[DFT (PBEsol)] Q³ α-cristobalite SiO₂(101) surface (4.9 SiOH nm⁻²), band of the umbrella of CH3 bonded to C (one mode per cell) at the reacting site after the step O-MoCl4* + BEt3 → O-MoEtCl3* + BEt2Cl (earlier: MoCl5 binds at O-H and loses Cl as HCl), A_cell = 1.6 nm² (remark: such values missed their lab check in r2SCAN+rVV10; the product may have lower forms): harmonic vibrational wavenumber ν̃ = 1303 cm⁻¹